Relaxed structures from a DFT study of these cases:
- a C dangling bond (backed by three Si) with added CH3 near the interface of SiO2 on the polar faces of 4H-SiC
- a C dangling bond (backed by three Si) near the interface of SiO2 on the polar faces of 4H-SiC

They can include metastable forms and reference structures, such as a clean host or a free molecule. Learned potentials proposed many of the starting structures, and made any amorphous part.

A periodic cell (C92H10O63Si120, charge +2), relaxed in r2SCAN:
285
Lattice="11.0972 0 0 -0.4268 11.089 0 -0.8096 0.6209 25.9901" pbc="T T T"
C 4.05 4.632 0.487
C 4.928 1.629 0.628
C 3.154 7.609 0.621
C 10.842 0.102 0.733
C 7.942 1.038 0.737
C 1.875 2.397 0.708
C 0.939 5.296 0.711
C 6.152 6.854 0.69
C 8.264 9.02 0.691
C 2.311 10.555 0.725
C 10 3.031 0.767
C 7.016 3.88 0.778
C 9.167 6.054 0.792
C 0.175 8.279 0.79
C 5.289 9.805 0.759
Si 3.616 2.899 1.227
Si 2.742 5.852 1.17
Si 1.447 0.665 1.346
Si 5.721 5.127 1.289
Si 4.862 8.078 1.317
Si 1.887 8.818 1.329
Si 7.013 10.316 1.256
Si 4.021 11.041 1.339
Si 6.572 2.172 1.357
Si 0.577 3.566 1.395
Si 8.72 4.303 1.384
Si -0.252 6.6 1.448
Si 7.832 7.329 1.355
Si 9.967 9.499 1.364
Si 9.62 1.352 1.486
C 2.736 5.837 3.121
C 1.461 0.671 3.235
C 6.582 2.147 3.238
C 3.611 2.894 3.156
C 5.716 5.107 3.19
C 7.866 7.315 3.231
C 4.867 8.067 3.204
C 1.894 8.804 3.218
C 9.991 9.519 3.247
C 7.022 10.307 3.18
C 4.025 11.031 3.224
C 9.593 1.383 3.322
C 0.605 3.611 3.261
C 8.725 4.351 3.256
C -0.239 6.57 3.287
Si 3.175 1.176 3.845
Si 5.296 3.386 3.843
Si 2.331 4.123 3.82
Si 4.437 6.34 3.82
Si 1.487 7.075 3.848
Si 6.575 8.571 3.832
Si 6.156 0.425 3.857
Si 0.2 1.891 3.914
Si 8.287 2.628 3.888
Si 10.427 4.843 3.894
Si 7.424 5.59 3.853
Si 9.565 7.811 3.891
Si 3.596 9.306 3.856
Si 0.609 10.03 3.868
Si 8.712 10.749 3.892
C 6.162 0.413 5.749
C 5.305 3.378 5.742
C 2.336 4.122 5.731
C 7.434 5.593 5.743
C 4.445 6.341 5.723
C 1.486 7.072 5.742
C 6.582 8.563 5.73
C 3.177 1.169 5.75
C 0.195 1.895 5.789
C 8.29 2.629 5.767
C 10.435 4.848 5.769
C 9.577 7.807 5.768
C 3.6 9.302 5.751
C 0.615 10.03 5.764
C 8.716 10.752 5.774
Si 1.477 0.666 6.402
Si 9.574 1.393 6.387
Si 6.579 2.133 6.379
Si 3.606 2.888 6.387
Si 0.633 3.626 6.383
Si 8.72 4.358 6.375
Si 5.723 5.108 6.362
Si 2.756 5.841 6.382
Si -0.222 6.577 6.374
Si 7.858 7.325 6.365
Si 4.877 8.064 6.37
Si 1.902 8.797 6.387
Si 10.007 9.532 6.399
Si 7.009 10.275 6.396
Si 4.03 11.023 6.389
C 5.721 5.113 8.244
C -0.217 6.584 8.249
C 7.857 7.334 8.239
C 1.475 0.672 8.291
C 9.572 1.392 8.26
C 6.576 2.127 8.261
C 3.608 2.886 8.285
C 0.64 3.629 8.262
C 8.726 4.359 8.251
C 2.754 5.844 8.279
C 4.882 8.066 8.264
C 1.902 8.799 8.277
C 10.007 9.538 8.282
C 7.01 10.281 8.287
C 4.03 11.022 8.285
Si 6.989 3.856 8.845
Si 9.16 6.115 8.835
Si 7.872 0.917 8.925
Si 4.88 1.65 8.947
Si 1.908 2.4 8.933
Si 10.036 3.107 8.861
Si 4.031 4.607 8.925
Si 1.051 5.347 8.92
Si 6.161 6.831 8.896
Si 3.186 7.566 8.923
Si 0.197 8.301 8.91
Si 8.295 9.046 8.911
Si 5.306 9.784 8.928
Si 2.33 10.522 8.922
Si -0.664 11.266 8.917
C 10.05 3.096 10.723
C 6.981 3.851 10.694
C 9.159 6.124 10.682
C 7.877 0.925 10.832
C 1.905 2.413 10.836
C 4.035 4.613 10.828
C 1.05 5.346 10.827
C 6.163 6.833 10.79
C 3.191 7.572 10.826
C 0.192 8.299 10.797
C 8.294 9.048 10.803
C 5.307 9.787 10.829
C 2.325 10.527 10.808
C -0.67 11.278 10.806
C 4.878 1.653 10.872
Si 8.721 4.365 11.118
Si 1.468 0.681 11.427
Si 5.765 5.1 11.405
Si -0.263 6.567 11.417
Si 7.876 7.306 11.407
Si 1.892 8.806 11.438
Si 10.009 9.549 11.416
Si 9.582 1.431 11.476
Si 6.601 2.169 11.47
Si 3.598 2.908 11.518
Si 0.6 3.629 11.478
Si 2.76 5.851 11.472
Si 4.897 8.067 11.481
Si 7.015 10.285 11.458
Si 4.018 11.004 11.496
C 8.748 4.333 12.841
C 1.48 0.679 13.278
C 5.821 5.08 13.279
C -0.284 6.536 13.315
C 7.904 7.27 13.298
C 1.88 8.799 13.307
C 10.019 9.56 13.28
C 7.023 10.281 13.339
C 9.588 1.454 13.445
C 6.622 2.178 13.396
C 0.569 3.628 13.421
C 2.787 5.863 13.371
C 4.923 8.057 13.415
C 4.022 10.981 13.41
C 3.586 2.924 13.473
Si 7.636 5.442 13.823
Si 8.354 2.882 13.909
Si 10.196 4.798 13.878
Si 4.557 6.304 13.945
Si 1.421 7.078 13.922
Si 9.595 7.82 13.876
Si 0.618 10.051 13.913
Si 6.169 0.43 13.988
Si 3.166 1.151 13.984
Si 0.23 1.878 14.018
Si 5.349 3.417 13.987
Si 6.662 8.532 13.989
Si 8.729 10.781 13.954
Si 2.249 4.202 14.065
Si 3.557 9.22 14.057
C 8.715 4.415 15.167
H 1.259 7.152 15.368
O 9.537 7.956 15.502
O 6.057 0.43 15.597
O 2.965 1.029 15.61
O 5.52 3.634 15.611
O 4.806 6.17 15.566
O 6.992 8.571 15.614
O 0.674 10.222 15.553
O 8.735 10.528 15.58
O 0.444 1.67 15.669
O 1.995 4.492 15.67
O 3.333 8.945 15.665
Si 8.488 9.02 16.162
Si 1.541 0.552 16.252
H 8.692 4.458 16.253
Si 5.196 4.923 16.547
H 10.433 1.794 17.113
Si 2.404 5.144 17.112
O 2.451 6.759 17.1
Si 3.094 8.253 17.137
Si 6.239 0.749 17.163
O 7.469 1.787 17.299
O 3.884 4.576 17.419
O 6.288 5.295 17.666
O 8.761 8.983 17.724
O 1.664 0.427 17.848
O 4.905 1.459 17.76
O 4.559 8.186 17.798
O 6.1 10.407 17.878
O 10.033 1.543 17.957
O 2.109 9.12 18.08
O 1.498 4.58 18.323
Si 8.62 2.169 18.373
O 8.736 3.793 18.49
O 8.966 6.502 18.686
Si 5.592 9.073 18.657
Si 8.401 8 18.956
Si 1.496 10.335 18.962
O 6.79 8.07 19.064
Si 4.581 2.223 19.158
O 3.018 2.61 19.277
Si 5.908 5.049 19.27
O 5.515 3.492 19.417
Si 8.726 5.093 19.463
Si 1.903 3.706 19.642
H 4.856 5.942 19.746
O 0.081 10.013 19.657
O 8.17 1.474 19.765
O 4.863 9.564 19.998
O 7.261 5.24 20.139
O 0.559 2.991 20.194
O 2.517 10.683 20.19
O 4.988 1.174 20.311
O 9.058 8.598 20.293
O 9.84 4.887 20.609
Si 4.071 10.777 20.688
O 2.454 4.683 20.848
Si -0.995 9.708 20.82
Si 8.697 1.19 21.259
Si -0.491 3.62 21.266
O 9.284 11.015 21.306
O 9.542 2.505 21.714
O 1.034 6.724 21.726
Si 1.669 5.285 22.131
O -0.236 9.05 22.098
O 7.388 0.931 22.196
O 4.535 10.685 22.245
O 0.433 4.251 22.47
Si 0.165 7.638 22.737
Si 5.662 11.543 23.048
O 9.915 6.803 23.167
O 2.571 5.561 23.459
O 5.321 1.64 23.803
O 8.823 4.457 24.106
O 1.1 7.854 24.053
O 4.059 3.686 24.203
O 2.766 1.432 24.291
O 9.593 1.939 24.259
O 5.122 5.953 24.315
O 3.908 8.107 24.268
O 6.652 8.247 24.259
O 2.348 10.027 24.304
O 8.741 10.286 24.331
O 6.191 10.681 24.308
O 0.003 11.271 24.306
Si 9.516 5.913 24.438
H 0.807 2.352 24.577
Si 3.692 5.18 24.569
Si 4.13 2.184 24.714
Si 2.409 8.487 24.748
H 1.734 3.786 24.753
Si 5.317 7.489 24.805
Si 7.31 9.655 24.817
Si 9.61 11.583 24.848
H 0.048 3.837 24.93
Si 1.518 11.265 24.861
Si 8.744 3.098 25.024
C 0.908 3.235 25.177
O -0.18 5.856 25.304
O 8.461 6.764 25.348
O 7.37 2.17 25.353
H 6.236 4.482 25.674
H -0.658 8.84 25.686
H 4.45 10.431 25.655

A periodic cell (C92H10O63Si120), relaxed in r2SCAN:
285
Lattice="11.0972 0 0 -0.4268 11.089 0 -0.8096 0.6209 25.9901" pbc="T T T"
C 4.054 4.627 0.493
C 4.933 1.625 0.632
C 3.154 7.601 0.628
C 10.844 0.099 0.74
C 1.875 2.387 0.722
C 0.947 5.303 0.741
C 6.151 6.849 0.696
C 8.263 9.015 0.696
C 2.313 10.545 0.734
C 7.943 1.034 0.751
C 10.006 3.032 0.773
C 7.022 3.878 0.786
C 9.161 6.056 0.813
C 0.172 8.275 0.797
C 5.292 9.799 0.767
Si 3.618 2.886 1.23
Si 2.74 5.837 1.174
Si 1.455 0.659 1.35
Si 5.727 5.119 1.294
Si 4.865 8.07 1.322
Si 1.885 8.806 1.333
Si 7.02 10.31 1.264
Si 4.027 11.032 1.344
Si 6.584 2.167 1.362
Si 0.597 3.566 1.395
Si 8.729 4.303 1.391
Si -0.243 6.579 1.444
Si 7.84 7.313 1.359
Si 9.973 9.49 1.366
Si 9.626 1.351 1.487
C 2.739 5.832 3.126
C 1.461 0.665 3.239
C 6.582 2.146 3.244
C 3.613 2.89 3.159
C 5.717 5.105 3.195
C 7.862 7.314 3.238
C 4.866 8.064 3.209
C 1.894 8.798 3.223
C 7.022 10.304 3.186
C 4.025 11.028 3.228
C 9.594 1.38 3.324
C 0.606 3.609 3.266
C 8.726 4.347 3.263
C -0.243 6.57 3.294
C 9.989 9.516 3.25
Si 3.176 1.171 3.846
Si 5.299 3.381 3.845
Si 2.332 4.117 3.821
Si 4.437 6.334 3.822
Si 1.483 7.066 3.847
Si 6.578 8.565 3.835
Si 6.159 0.421 3.858
Si 0.202 1.888 3.913
Si 8.29 2.624 3.889
Si 10.431 4.84 3.896
Si 7.427 5.587 3.854
Si 9.568 7.803 3.89
Si 3.596 9.3 3.856
Si 0.609 10.023 3.868
Si 8.716 10.744 3.892
C 5.304 3.377 5.745
C 2.335 4.12 5.733
C 7.434 5.591 5.746
C 4.445 6.339 5.727
C 1.484 7.069 5.744
C 6.58 8.561 5.735
C 6.161 0.411 5.751
C 3.176 1.167 5.753
C 0.194 1.892 5.789
C 8.29 2.626 5.77
C 10.434 4.846 5.773
C 9.575 7.805 5.772
C 3.599 9.299 5.753
C 0.613 10.026 5.766
C 8.715 10.75 5.775
Si 1.475 0.664 6.4
Si 9.572 1.391 6.386
Si 6.578 2.133 6.378
Si 3.605 2.887 6.386
Si 0.632 3.624 6.381
Si 8.719 4.356 6.375
Si 5.721 5.107 6.362
Si 2.754 5.84 6.381
Si -0.225 6.576 6.373
Si 7.855 7.324 6.364
Si 4.875 8.063 6.37
Si 1.899 8.795 6.386
Si 10.003 9.529 6.398
Si 7.007 10.274 6.395
Si 4.028 11.021 6.387
C 5.721 5.111 8.246
C -0.219 6.581 8.249
C 7.856 7.331 8.241
C 1.474 0.669 8.291
C 9.572 1.39 8.259
C 6.576 2.125 8.261
C 3.607 2.884 8.286
C 0.638 3.626 8.26
C 8.725 4.356 8.252
C 2.753 5.84 8.28
C 4.88 8.063 8.266
C 1.901 8.796 8.278
C 10.006 9.535 8.283
C 7.009 10.279 8.287
C 4.029 11.019 8.286
Si 6.987 3.857 8.842
Si 9.156 6.114 8.832
Si 7.869 0.917 8.919
Si 4.877 1.65 8.941
Si 1.904 2.4 8.927
Si 10.034 3.106 8.855
Si 4.028 4.607 8.92
Si 1.047 5.346 8.914
Si 6.158 6.831 8.893
Si 3.182 7.566 8.918
Si 0.192 8.301 8.905
Si 8.292 9.046 8.907
Si 5.303 9.783 8.924
Si 2.326 10.522 8.918
Si -0.669 11.266 8.912
C 10.047 3.096 10.717
C 6.981 3.849 10.694
C 9.158 6.121 10.682
C 7.875 0.923 10.83
C 1.904 2.41 10.835
C 4.034 4.61 10.828
C 1.047 5.344 10.825
C 6.162 6.831 10.791
C 3.189 7.569 10.826
C 0.19 8.297 10.797
C 8.293 9.046 10.803
C 5.306 9.785 10.829
C 2.323 10.525 10.807
C -0.671 11.275 10.805
C 4.877 1.651 10.871
Si 8.728 4.355 11.112
Si 1.469 0.676 11.417
Si 5.767 5.093 11.397
Si -0.261 6.563 11.407
Si 7.878 7.301 11.398
Si 1.893 8.8 11.428
Si 10.011 9.544 11.406
Si 7.017 10.28 11.448
Si 9.584 1.427 11.46
Si 6.602 2.164 11.458
Si 3.598 2.902 11.505
Si 0.6 3.623 11.463
Si 2.761 5.845 11.461
Si 4.898 8.062 11.47
Si 4.019 10.999 11.485
C 8.737 4.341 12.837
C 1.476 0.679 13.275
C 5.813 5.082 13.279
C -0.288 6.536 13.311
C 7.898 7.273 13.297
C 1.876 8.799 13.304
C 10.015 9.561 13.277
C 7.019 10.282 13.337
C 9.583 1.455 13.44
C 6.618 2.178 13.393
C 0.564 3.628 13.419
C 2.782 5.862 13.367
C 4.917 8.057 13.414
C 4.019 10.982 13.407
C 3.582 2.922 13.469
Si 7.634 5.44 13.811
Si 8.354 2.881 13.895
Si 10.193 4.795 13.865
Si 4.553 6.301 13.932
Si 1.419 7.075 13.908
Si 9.594 7.818 13.863
Si 0.616 10.047 13.9
Si 8.727 10.781 13.94
Si 6.168 0.429 13.973
Si 3.163 1.149 13.972
Si 0.226 1.876 14.003
Si 5.346 3.414 13.973
Si 2.248 4.197 14.048
Si 6.66 8.53 13.976
Si 3.556 9.219 14.041
C 8.717 4.41 15.162
H 1.26 7.148 15.356
O 9.535 7.954 15.495
O 0.672 10.217 15.548
O 6.058 0.431 15.59
O 2.962 1.029 15.604
O 5.51 3.627 15.605
O 4.794 6.169 15.563
O 6.986 8.572 15.611
O 8.732 10.53 15.573
O 0.437 1.665 15.665
O 2.003 4.485 15.665
O 3.334 8.95 15.661
Si 8.485 9.019 16.144
Si 1.537 0.549 16.236
H 8.696 4.451 16.247
Si 5.192 4.92 16.53
H 10.415 1.769 17.079
Si 2.408 5.142 17.099
O 2.452 6.758 17.102
Si 3.092 8.253 17.122
Si 6.231 0.753 17.15
O 7.457 1.792 17.306
O 3.887 4.579 17.422
O 6.286 5.291 17.655
O 8.757 8.981 17.712
O 4.896 1.462 17.752
O 4.555 8.187 17.796
O 1.234 11.511 17.838
O 10.028 1.546 17.938
O 6.091 10.415 17.878
O 2.11 9.115 18.078
O 1.5 4.584 18.316
Si 8.619 2.167 18.369
O 8.734 3.79 18.5
Si 5.588 9.076 18.65
O 8.961 6.501 18.687
Si 8.399 8.003 18.944
Si 1.497 10.334 18.952
Si 4.575 2.224 19.15
O 6.788 8.074 19.058
O 3.012 2.613 19.278
Si 5.901 5.049 19.254
O 5.51 3.492 19.412
Si 8.72 5.092 19.466
Si 1.899 3.715 19.638
H 4.851 5.942 19.731
O 0.086 10.01 19.658
O 8.181 1.465 19.762
O 4.863 9.564 19.996
O 7.25 5.242 20.131
O 0.551 3.001 20.183
O 2.521 10.685 20.181
O 4.987 1.175 20.299
O 9.057 8.601 20.28
O 9.83 4.888 20.616
Si 4.074 10.779 20.687
O 2.45 4.687 20.845
Si -0.991 9.701 20.822
Si 8.699 1.184 21.261
Si -0.493 3.622 21.269
O 9.289 11.01 21.302
O 9.544 2.501 21.706
O 1.022 6.713 21.731
Si 1.671 5.282 22.141
O -0.238 9.034 22.093
O 7.385 0.927 22.185
O 4.539 10.691 22.24
O 0.439 4.239 22.466
Si 0.156 7.626 22.754
Si 5.664 11.548 23.057
O 9.905 6.8 23.179
O 2.579 5.556 23.456
O 5.317 1.65 23.792
O 1.106 7.85 24.049
O 8.839 4.449 24.102
O 4.049 3.68 24.202
O 2.776 1.416 24.294
O 9.595 1.936 24.259
O 5.118 5.951 24.315
O 3.904 8.099 24.272
O 6.633 8.262 24.251
O 2.341 10.018 24.307
O 8.736 10.29 24.332
O 6.196 10.69 24.31
O 0.004 11.266 24.311
Si 9.513 5.915 24.47
H 0.848 2.349 24.577
Si 3.691 5.175 24.587
Si 4.131 2.182 24.728
H 1.704 3.824 24.775
Si 5.316 7.485 24.819
Si 2.409 8.481 24.765
Si 7.309 9.655 24.831
H 0.019 3.796 24.944
Si 1.518 11.258 24.878
Si 9.612 11.585 24.863
Si 8.75 3.099 25.036
C 0.901 3.229 25.186
O -0.179 5.862 25.303
O 8.412 6.736 25.342
O 7.372 2.176 25.354
H 6.243 4.483 25.683
H -0.662 8.839 25.692
H 4.451 10.426 25.663

A periodic cell (C92H10O63Si120), relaxed in r2SCAN:
285
Lattice="11.0972 0 0 -0.4268 11.089 0 -0.8096 0.6209 25.9901" pbc="T T T"
C 4.054 4.628 0.494
C 4.934 1.625 0.634
C 3.155 7.601 0.63
C 10.844 0.1 0.741
C 1.876 2.388 0.723
C 0.948 5.304 0.742
C 6.151 6.85 0.697
C 8.263 9.016 0.698
C 2.313 10.546 0.735
C 7.943 1.035 0.753
C 10.006 3.033 0.774
C 7.023 3.879 0.787
C 9.161 6.057 0.814
C 0.172 8.276 0.798
C 5.293 9.8 0.768
Si 3.619 2.887 1.231
Si 2.741 5.838 1.175
Si 5.728 5.119 1.295
Si 4.865 8.07 1.323
Si 1.885 8.806 1.334
Si 7.02 10.311 1.265
Si 4.027 11.033 1.346
Si 1.455 0.66 1.351
Si 6.584 2.168 1.363
Si 0.597 3.567 1.396
Si 8.729 4.304 1.392
Si -0.243 6.58 1.445
Si 7.84 7.314 1.36
Si 9.973 9.491 1.367
Si 9.627 1.351 1.488
C 2.739 5.833 3.127
C 1.462 0.666 3.241
C 6.582 2.147 3.245
C 3.613 2.891 3.16
C 5.717 5.106 3.196
C 7.862 7.316 3.239
C 4.867 8.065 3.21
C 1.894 8.799 3.224
C 7.022 10.305 3.187
C 4.026 11.029 3.229
C 9.595 1.381 3.325
C 0.607 3.61 3.267
C 8.726 4.348 3.264
C -0.242 6.571 3.295
C 9.989 9.517 3.251
Si 3.176 1.172 3.848
Si 5.3 3.382 3.846
Si 2.333 4.118 3.822
Si 4.438 6.335 3.823
Si 1.484 7.067 3.848
Si 6.579 8.566 3.836
Si 6.16 0.422 3.859
Si 0.203 1.889 3.914
Si 8.29 2.625 3.89
Si 10.432 4.841 3.897
Si 7.428 5.588 3.855
Si 9.568 7.804 3.891
Si 3.596 9.301 3.857
Si 0.61 10.024 3.869
Si 8.716 10.745 3.893
C 5.305 3.378 5.747
C 2.336 4.121 5.734
C 7.434 5.592 5.747
C 4.446 6.34 5.728
C 1.484 7.07 5.745
C 6.581 8.562 5.736
C 6.161 0.413 5.753
C 3.177 1.168 5.754
C 0.194 1.893 5.79
C 8.29 2.627 5.771
C 10.434 4.847 5.774
C 9.575 7.806 5.773
C 3.599 9.3 5.755
C 0.614 10.027 5.768
C 8.716 10.751 5.776
Si 1.475 0.665 6.401
Si 9.573 1.392 6.387
Si 6.578 2.134 6.379
Si 3.605 2.888 6.387
Si 0.633 3.625 6.382
Si 8.72 4.357 6.376
Si 5.722 5.108 6.364
Si 2.755 5.841 6.382
Si -0.225 6.577 6.374
Si 7.856 7.325 6.365
Si 4.876 8.064 6.371
Si 1.899 8.796 6.386
Si 10.003 9.53 6.399
Si 7.007 10.275 6.396
Si 4.029 11.022 6.388
C 5.721 5.112 8.247
C 7.856 7.332 8.242
C 1.474 0.67 8.292
C 9.573 1.391 8.26
C 6.576 2.127 8.262
C 3.608 2.885 8.287
C 0.639 3.627 8.261
C 8.725 4.357 8.253
C 2.753 5.842 8.281
C -0.218 6.582 8.251
C 4.881 8.064 8.267
C 1.901 8.797 8.279
C 10.007 9.536 8.284
C 7.01 10.28 8.288
C 4.029 11.02 8.287
Si 6.987 3.858 8.843
Si 9.157 6.115 8.833
Si 7.87 0.918 8.919
Si 4.878 1.652 8.942
Si 1.905 2.401 8.928
Si 10.034 3.107 8.856
Si 4.028 4.609 8.921
Si 1.047 5.347 8.915
Si 6.159 6.832 8.894
Si 3.183 7.567 8.919
Si 0.193 8.302 8.906
Si 8.292 9.047 8.908
Si 5.304 9.784 8.925
Si 2.327 10.523 8.919
Si -0.668 11.267 8.913
C 10.048 3.097 10.718
C 6.982 3.85 10.695
C 9.158 6.122 10.683
C 7.876 0.924 10.831
C 1.904 2.411 10.835
C 4.035 4.611 10.829
C 1.048 5.345 10.826
C 6.163 6.832 10.792
C 3.189 7.57 10.826
C 0.191 8.298 10.798
C 8.293 9.047 10.804
C 5.307 9.786 10.83
C 2.324 10.526 10.808
C -0.67 11.276 10.806
C 4.877 1.652 10.872
Si 8.729 4.357 11.113
Si 1.47 0.677 11.418
Si 5.768 5.095 11.398
Si -0.261 6.564 11.408
Si 7.879 7.302 11.399
Si 1.894 8.802 11.429
Si 10.011 9.545 11.407
Si 7.018 10.281 11.448
Si 9.585 1.428 11.461
Si 6.603 2.166 11.459
Si 3.599 2.903 11.506
Si 0.601 3.624 11.464
Si 2.761 5.847 11.462
Si 4.899 8.063 11.471
Si 4.019 11 11.485
C 8.737 4.342 12.838
C 1.476 0.68 13.276
C 5.813 5.083 13.28
C -0.287 6.538 13.311
C 7.899 7.274 13.298
C 1.877 8.8 13.305
C 10.015 9.562 13.278
C 7.02 10.283 13.337
C 9.584 1.457 13.441
C 6.618 2.179 13.393
C 0.564 3.629 13.42
C 2.782 5.863 13.368
C 4.918 8.059 13.415
C 4.019 10.983 13.408
C 3.582 2.923 13.47
Si 7.635 5.441 13.812
Si 8.354 2.882 13.896
Si 10.194 4.796 13.865
Si 4.553 6.303 13.933
Si 1.42 7.076 13.909
Si 9.594 7.819 13.864
Si 0.617 10.049 13.9
Si 8.728 10.782 13.941
Si 6.168 0.43 13.974
Si 3.164 1.15 13.972
Si 0.227 1.877 14.004
Si 5.347 3.416 13.973
Si 2.248 4.198 14.049
Si 6.661 8.531 13.977
Si 3.557 9.22 14.042
C 8.717 4.41 15.163
H 1.261 7.15 15.357
O 9.536 7.955 15.496
O 0.673 10.218 15.549
O 6.059 0.433 15.591
O 2.963 1.03 15.605
O 5.511 3.629 15.606
O 4.794 6.17 15.564
O 6.987 8.573 15.611
O 8.733 10.53 15.574
O 0.437 1.666 15.665
O 2.003 4.487 15.666
O 3.334 8.951 15.662
Si 8.485 9.02 16.145
Si 1.538 0.55 16.237
H 8.697 4.452 16.248
Si 5.192 4.921 16.531
H 10.414 1.77 17.078
Si 2.408 5.143 17.1
O 2.452 6.759 17.104
Si 3.093 8.254 17.123
Si 6.23 0.753 17.151
O 7.456 1.794 17.309
O 3.887 4.58 17.422
O 6.287 5.292 17.656
O 8.757 8.982 17.713
O 4.894 1.461 17.752
O 4.555 8.188 17.797
O 1.234 11.512 17.838
O 10.028 1.547 17.938
O 6.09 10.415 17.879
O 2.11 9.116 18.079
O 1.501 4.585 18.316
Si 8.619 2.167 18.37
O 8.734 3.79 18.502
O 8.961 6.502 18.689
Si 5.587 9.077 18.651
Si 8.399 8.004 18.945
Si 1.497 10.335 18.953
O 6.788 8.075 19.059
Si 4.574 2.224 19.15
O 3.012 2.613 19.279
Si 5.901 5.049 19.254
O 5.511 3.492 19.412
Si 8.719 5.093 19.468
Si 1.899 3.715 19.639
H 4.85 5.942 19.732
O 0.086 10.012 19.659
O 8.183 1.465 19.763
O 4.862 9.564 19.997
O 7.249 5.243 20.132
O 0.55 3.003 20.183
O 2.521 10.686 20.182
O 4.988 1.175 20.3
O 9.056 8.603 20.281
O 9.829 4.889 20.618
Si 4.074 10.78 20.688
O 2.45 4.687 20.845
Si -0.99 9.702 20.823
Si 8.7 1.185 21.263
Si -0.493 3.623 21.27
O 9.291 11.012 21.305
O 9.544 2.502 21.708
O 1.023 6.713 21.732
Si 1.671 5.283 22.142
O -0.237 9.034 22.093
O 7.386 0.928 22.186
O 4.539 10.692 22.241
O 0.44 4.24 22.467
Si 0.157 7.626 22.755
Si 5.664 11.549 23.058
O 9.906 6.801 23.18
O 2.58 5.557 23.457
O 5.318 1.651 23.793
O 8.839 4.45 24.103
O 1.107 7.85 24.051
O 4.049 3.681 24.204
O 2.777 1.416 24.295
O 9.596 1.936 24.261
O 5.119 5.952 24.316
O 3.905 8.1 24.273
O 6.633 8.262 24.252
O 2.341 10.018 24.308
O 8.737 10.291 24.333
O 6.196 10.69 24.311
O 0.005 11.267 24.313
Si 9.514 5.916 24.471
H 0.852 2.351 24.578
Si 3.692 5.175 24.588
Si 4.131 2.183 24.729
H 1.702 3.829 24.777
Si 5.317 7.486 24.82
Si 2.409 8.482 24.767
Si 7.309 9.655 24.832
H 0.017 3.795 24.946
Si 1.519 11.258 24.879
Si 9.612 11.585 24.865
Si 8.75 3.099 25.037
C 0.901 3.231 25.187
O -0.178 5.861 25.304
O 8.413 6.737 25.343
O 7.372 2.177 25.355
H 6.243 4.484 25.684
H -0.661 8.84 25.693
H 4.451 10.427 25.664
